DFT results

Cd4Zn2S3Te3 [Cm], -1% biaxial strain in the (001) plane / PET-OMat-S (machine-learned potential) / E$_{strain}$ 1.648 meV atom⁻¹ / direction-averaged in-plane stress σ$_{ip}$ (positive for tension) -0.926 GPa
uranium trialuminide [Pm$\bar{3}$m, No. 221], [001] axis strained uniaxially by +2.25% / SevenNet-0 (machine-learned potential) (remark: not the ground state) / E$_{strain}$ 2.370 meV atom⁻¹ / uniaxial stress σ (positive in tension) 1.767 GPa
ZrAl3-type Pd$_3$In [I4/mmm, No. 139], +1% biaxial strain in (001), no Poisson relaxation / PBEsol / E$_{strain}$ 3.331 meV atom⁻¹ / direction-averaged in-plane stress σ$_{ip}$ (positive for tension) 3.382 GPa
Ga$_4$SiC$_4$ [P6$_3$mc, No. 186], +1.5% biaxial strain in (0001), no Poisson relaxation / r2SCAN (remark: doubtful: two programs disagree under PBEsol) / E$_{strain}$ 7.728 meV atom⁻¹
Cd5SSeTe3 [R3m], +4.5% biaxial strain in the (0001) plane, other dimensions held / PBEsol / E$_{strain}$ 34.83 meV atom⁻¹ / direction-averaged in-plane stress σ$_{ip}$ (positive for tension) 3.810 GPa
Ba$_2$Cu$_2$PAs [P$\bar{6}$m2, No. 187], (10$\bar{1}$0) biaxial strain, ε = -3% / PET-OMAD-S (machine-learned potential) / E$_{strain}$ 16.10 meV atom⁻¹ / direction-averaged in-plane stress σ$_{ip}$ (positive for tension) -3.737 GPa
A15 Nb3Sn [Pm-3n], +1% biaxial strain in the (001) plane / r2SCAN (remark: doubtful) / E$_{strain}$ -1.451 meV atom⁻¹
K$_2$TlPO$_4$ [Imm2, No. 44], (001) biaxial strain, ε = +0.75% / MACE-MPA-0 (machine-learned potential) / E$_{strain}$ 0.433 meV atom⁻¹ / direction-averaged in-plane stress σ$_{ip}$ (positive for tension) 0.498 GPa
Nb$_5$MoCo$_4$ [P4/mmm, No. 123], (001) biaxial strain, ε = -1.5% / PET-OMat-S (machine-learned potential) (remark: doubtful: it relaxed to a cell whose proportions differ from the given one's by over 8%) / E$_{strain}$ 4.494 meV atom⁻¹ / direction-averaged in-plane stress σ$_{ip}$ (positive for tension) -3.175 GPa
C15 NbCo$_2$ [Fd$\bar{3}$m, No. 227], [111] axis strained uniaxially by -3.6% / PBEsol / E$_{strain}$ 20.64 meV atom⁻¹ / uniaxial stress σ (positive in tension) -15.12 GPa
Zr$_3$Ga$_4$ [Immm, No. 71], (001) biaxial strain, ε = -1% / MACE-MPA-0 (machine-learned potential) / E$_{strain}$ 2.795 meV atom⁻¹ / direction-averaged in-plane stress σ$_{ip}$ (positive for tension) -2.416 GPa
antiperovskite Ca3SnO [Pm-3m], +1.5% uniaxial strain along [111] / r2SCAN / E$_{strain}$ 1.820 meV atom⁻¹ / uniaxial stress σ (positive in tension) 1.856 GPa